## Hg4Se2STe [Pm], on the lattice of Cd4Se2STe
PET-OMat-S (machine-learned potential) results
remark: without LO-TO splitting
highest phonon wavenumber at q = 0 (without LO–TO splitting): 231 1/cm